{"formula": "(10-11)-oriented Pt2Ga3 surface", "sg": "P63/mmc", "xc": "PBEsol", "surface energy [J/m²]": 1.18}
{"formula": "Cs2LiAs7", "sg": "R3m", "case": "(11-23) surface", "xc": "r2SCAN+rVV10", "remark": "perhaps lowered by a distortion", "surface energy [J/m²]": 0.23}
{"formula": "(01-11)-oriented NOF3 surface", "sg": "R3m", "xc": "r2SCAN+rVV10", "surface energy [J/m²]": 0.07}
{"formula": "(10-14)-oriented YZnAl surface", "sg": "P63/mmc", "xc": "r2SCAN", "surface energy [J/m²]": 1.19}
{"formula": "(111)-oriented Ti2VW surface", "sg": "F-43m", "xc": "r2SCAN", "surface energy [J/m²]": 2.23}
{"formula": "(112)-oriented Nb19Ge5 surface", "sg": "Pmmm", "xc": "r2SCAN", "surface energy [J/m²]": 2.19}
{"formula": "(130)-oriented Mg3Sb2Se6 surface", "sg": "C2/m", "xc": "r2SCAN", "surface energy [J/m²]": 0.24}
{"formula": "(0001)-oriented Sn3Ta4O13 surface", "sg": "R3", "xc": "r2SCAN", "surface energy [J/m²]": 0.78}